[vdW-DF] Hf1 Mo1 S2 Te2 (P3m1) (remark: doubtful: the average over energy may be far from the value at the Fermi level itself, and can even change the other way): D(E) averaged from about 0.2 eV below to about 0.2 eV above EF = 0.347 states/eV per atom